First-principles data

compound; system; method; remark; result
slab model of the orthorhombic Pca21 HfO2 (101) surface (free-standing, 8 cation layers); c as the polar axis, unpassivated; HSE06 on r2SCAN+rVV10 geometries; "this method missed its lab check; it may have no barrier to the lower form; only metastable; the k-mesh can miss a band edge"; "bulk-referenced IP on the positive side of the polarization 6.10 eV; bulk-based ionization potential (IP) of the negative polar face 8.87 eV"
a free-standing (001) film of 8 cation layers cut from monoclinic (P21/c) ZrO2; with 2 H2O taken up on each face per 27 Å² cell; one-shot HSE06 on r2SCAN+rVV10 orbitals and geometries; "this method missed its lab check; sensitive to the arrangement of H; the k-mesh can miss a band edge"; IE from the bulk valence band edge (two-face mean) 7.12 eV
slab model of the orthorhombic Pca21 Hf0.5Zr0.5O2 (011) surface (free-standing, 8 cation layers); polar axis along c, alternating Hf and Zr planes, 3 HF adsorbed per 37 Å² surface cell on each side; r2SCAN+rVV10; "the same calculation in HSE06 missed its lab check; sensitive to the arrangement of H; the k-mesh can miss a band edge"; "bulk-referenced IP on the positive side of the polarization 6.86 eV; bulk-based ionization potential (IP) of the negative polar face 8.45 eV"
free-standing (-111) slab of monoclinic (P21/c) HfO2 with 6 cation layers; clean surfaces, 2 Gd substituting for Hf and 1 O vacancy per 44 Å² cell, dopants in the surface cation layer; one-shot HSE06 on r2SCAN+rVV10 orbitals and geometries; "not checked against measurements; the k-mesh can miss a band edge; 4f levels left out"; "dopant-side surface ionization potential 6.42 eV; ionization potential on the side away from the dopants 7.59 eV; electron affinity (EA) at the face closest to the dopants 1.43 eV; electron affinity (E_vac − EC), far face 2.61 eV; calculated band-gap energy (counting any surface states) 4.98 eV"
substrate-free film of 3 cation layers cut parallel to (11-20) from a wurtzite-type ZnO crystal (P63mc); without adsorbed species; HSE06 on r2SCAN+rVV10 geometries; "this method missed its lab check; the k-mesh can miss a band edge"; IE from the bulk valence band edge (two-face mean) 6.67 eV
10-cation-layer rutile (P42/mnm) TiO2(001) slab in vacuum; both in-plane lattice parameters strained by -2%, bare faces; one-shot HSE06 on r2SCAN+rVV10 orbitals and geometries; "this method missed its lab check; the k-mesh can miss a band edge"; "bulk-referenced ionization potential on the side with the higher vacuum level 6.76 eV; E_vac − E_VBM(bulk) on the side with the lower vacuum level 6.75 eV"
(100)-cut slab of B1-MgO (Fm-3m) with 8 cationic layers and vacuum on both sides; both in-plane lattice parameters strained by -2%, bare faces; one-shot HSE06 on r2SCAN+rVV10 orbitals and geometries; "this method missed its lab check; the k-mesh can miss a band edge"; IE from the bulk valence band edge (two-face mean) 6.17 eV
free-standing α-Al2O3 in the corundum structure (R-3c, (01-12) slab, thickness = 8 cation layers); 4.8 × 4.8 × 13.0 Å cell setting, surface peroxide formed by adding 1 O per face per 24 Å² cell; one-shot HSE06 on r2SCAN+rVV10 orbitals and geometries; "not checked against measurements; the k-mesh can miss a band edge"; "ionisation energy (mean of both faces) 8.31 eV; electron affinity E_vac − EC (avg. of both sides) 2.25 eV; calculated band-gap energy (counting any surface states) 6.06 eV"
substrate-free film of 6 cation layers cut parallel to (10-10) from a wurtzite-type AlN crystal (P63mc); without adsorbed species; HSE06 on r2SCAN+rVV10 geometries; "this method missed its lab check; the k-mesh can miss a band edge"; IE from the bulk valence band edge (two-face mean) 6.67 eV
free-standing (101) slab of tetragonal (P42/nmc) ZrO2 with 6 cation layers; indexed on a 3.6 × 3.6 × 5.2 Å cell, 1×2 cell, bare, doped with 2 Y for Zr and 1 O vacancy per 91 Å² cell, dopants in the second cation layer; r2SCAN+rVV10; "not checked against measurements; the k-mesh can miss a band edge"; "dopant-side surface ionization potential 6.79 eV; ionization potential on the side away from the dopants 7.33 eV; electron affinity (EA) at the face closest to the dopants 2.39 eV; electron affinity (E_vac − EC), far face 2.93 eV; calculated band-gap energy (counting any surface states) 4.40 eV"